First-principles data

CaSr₂Ba₃O₆ (space group No. 12) / r²SCAN / electron DOS mass m_de: 1.3 mₑ / conduction band effective density of states N_c at room temperature: 3.5e+19 cm⁻³ / energy of the next conduction band above the lowest one: 0.81 eV / effective mass of a hole (m*_h): 2.1 mₑ / density-of-states mass m_d* for holes: 6.8 mₑ / effective density of states in the valence band at room temperature: 4.5e+20 cm⁻³
CrSnO₄B (space group No. 62) / r2SCAN+U / electron DOS mass m_de: 1.4 mₑ / conduction band effective density of states N_c at room temperature: 4.3e+19 cm⁻³ / energy offset of the next same-spin conduction band: 0.22 eV / effective mass of a hole (m*_h): 1.5 mₑ / density-of-states mass m_d* for holes: 2.4 mₑ / effective density of states in the valence band at room temperature: 9.1e+19 cm⁻³
pyrite-type PdF₂ / r²SCAN / electron DOS mass m_de: 3.0 mₑ / conduction band effective density of states N_c at room temperature: 1.3e+20 cm⁻³ / energy offset of the next same-spin conduction band: 0.13 eV / effective mass of a hole (m*_h): 1.8 mₑ / density-of-states mass m_d* for holes: 1.9 mₑ / effective density of states in the valence band at room temperature: 6.7e+19 cm⁻³
HgCdSe2 (space group I-42d) / r2SCAN+rVV10 / electron DOS mass m_de: 0.025 mₑ / conduction band effective density of states N_c at room temperature: 9.8e+16 cm⁻³ / energy of the next conduction band above the lowest one: 3.01 eV / effective mass of a hole (m*_h): 0.70 mₑ / density-of-states mass m_d* for holes: 1.8 mₑ / effective density of states in the valence band at room temperature: 6.1e+19 cm⁻³
Sr₃SeO₆ (space group No. 9) / r²SCAN / electron DOS mass m_de: 0.63 mₑ / conduction band effective density of states N_c at room temperature: 1.3e+19 cm⁻³ / energy of the next conduction band above the lowest one: 0.46 eV / effective mass of a hole (m*_h): 25 mₑ / density-of-states mass m_d* for holes: 8.5 mₑ / effective density of states in the valence band at room temperature: 6.2e+20 cm⁻³
BiSbTeSe₂ (space group No. 160) / r2SCAN+rVV10 / electron DOS mass m_de: 0.24 mₑ / conduction band effective density of states N_c at room temperature: 3e+18 cm⁻³ / energy of the next conduction band above the lowest one: 0.58 eV / effective mass of a hole (m*_h): 0.37 mₑ / density-of-states mass m_d* for holes: 0.46 mₑ / effective density of states in the valence band at room temperature: 7.9e+18 cm⁻³
ZrMn₂CaO₆ (space group No. 146) / r2SCAN+U / electron DOS mass m_de: 3.1 mₑ / conduction band effective density of states N_c at room temperature: 1.4e+20 cm⁻³ / energy offset of the next same-spin conduction band: 0.77 eV / opposite-spin CB edge relative to the overall CB minimum: 1.63 eV / effective mass of a hole (m*_h): 0.89 mₑ / density-of-states mass m_d* for holes: 1.9 mₑ
SnMgAsP (space group No. 24) / r2SCAN+rVV10 / electron DOS mass m_de: 0.13 mₑ / conduction band effective density of states N_c at room temperature: 1.2e+18 cm⁻³ / energy of the next conduction band above the lowest one: 0.36 eV / effective mass of a hole (m*_h): 0.58 mₑ / density-of-states mass m_d* for holes: 0.88 mₑ / effective density of states in the valence band at room temperature: 2.1e+19 cm⁻³